Simulation summary

With LC-ωPBE, we obtain for ordered Ge0.125Si0.875 in Cm (-1.6% equibiaxial strain in (001)) a calculated direct band gap of 5.857 eV, a strain-induced change in total energy of 7.418 meV/atom and a half-trace of the in-plane stress tensor (compression negative) of -3.811 GPa. Calculations on BaSrCoPdN in Imma with SG4 yield a calculated bandgap energy of 0.00 eV. Calculations on GaMoO4F in P4/nmm with SevenNet-0 (machine-learned potential) yield a frequency of the lowest Γ-point optical mode (negative values denote imaginary frequencies) of -58.33 cm-1. Calculations on InYAuAg in F-43m with HSE06 (remark: doubtful: it includes the strain energy of another functional's geometry) yield an E_form of -0.62 eV per atom. With PBEsol, we obtain for Cs5AuO2S in P4/mmm a frequency of the lowest Γ-point optical mode (negative values denote imaginary frequencies) of 16.87 cm-1, a mean electronic dielectric constant ε∞ of 3.639 and a zero-frequency electronic refractive index (directional average) of 1.908. With SevenNet-0 (machine-learned potential), we obtain for Fe4Ir in I4/m a volume of 11.9 A^3/atom. With r²SCAN, we obtain for AgZnPO4 in I-4 a calculated direct band gap of 2.843 eV. Calculations on Ca2Si3 in Immm with PBEsol yield a volume of 20.3 A^3/atom.